* In4NaBr5 (space group Cmcm): r²SCAN+rVV10 density 4.62 g/cm³, energy above competing phases 56 meV/atom, cohesive energy 2.81 eV/atom
* RhK3F6 (space group Fm-3m): DFT-r2SCAN volume 17 Å³ per atom
* Gd3SnB (space group Pm-3m): DFT-r2SCAN volume 26 Å³ per atom
* LaPdSb (space group P63/mmc): DFT-r2SCAN volume 26 Å³ per atom
* Cu2NaO2 (space group Pnma): r²SCAN+rVV10 volume 12 Å³ per atom
* AgSi2BP4 (space group I-42m): HSEsol volume 17 Å³ per atom
* BaPbAu2Se4 (space group I222): r²SCAN+rVV10 volume 29 Å³ per atom
* BeLi6Si2 (space group R-3m): DFT-PBE net moment 0.0 μB per atom
* AlEuCs3Te4 (space group P1): DFT-PBE volume 52 Å³ per atom
* AlBeMn2 (space group P4/mmm): DFT-r2SCAN energy of formation -0.2 eV per atom
* PbHfF7 (space group Pm): DFT-r2SCAN density 5.86 g/cm³, energy above competing phases 65 meV/atom, cohesive energy 4.92 eV/atom
* Ta2Nb4Si3 (space group I4/mcm): DFT-PBE volume 16 Å³ per atom
* VCl2·2H2O (space group C2/m): r²SCAN+U+rVV10 volume 12 Å³ per atom
* Ruddlesden–Popper Cs2SnI2Cl2 (space group I4/mmm): r²SCAN+rVV10 energy to give off solid I 0.91 eV per I atom, mass that the first step gives off as I 35.8 %
* TaPd2 (space group Immm): DFT-r2SCAN net moment 0.0 μB per atom
* ThCe2O5 (space group R-3m): DFT-r2SCAN largest atomic moment 0.91 μB